First-principles data

1. orthorhombic La4 Li1 Pd3 (No. 25): DFT (r2SCAN) formation energy per atom -0.6 eV per atom
2. trigonal Hg1 Se1 Te1 Zn1 (No. 156): SevenNet-0 (machine-learned potential) formation energy per atom -0.4 eV per atom